Computed values

| Compound | Symmetry | System | Method | Result |
|---|---|---|---|---|
| RbPbI2Br | Pmmm | at 2 GPa | LDA | hole conductivity effective mass (directional harmonic mean) 0.264 m_0 |
| orthorhombic Ge<sub>3</sub>Pb<sub>5</sub>O<sub>8</sub> | Imm2 | - | PBEsol | ΔH<sub>f</sub> -1.2 eV/atom |
| rhombohedral GeHf<sub>5</sub>N<sub>8</sub> | R-3m | - | PBEsol | electron band mass 0.26 m_0 |
| Mo2FeB2 | P4/mbm | +1% uniaxial strain along [100] | SCAN | DOS within ~0.2 eV of E<sub>F</sub> 0.462 states/eV per atom; spin polarization ratio near the Fermi energy 2.68 %; max. atomic spin moment m<sub>s</sub> 2.070 μ_B |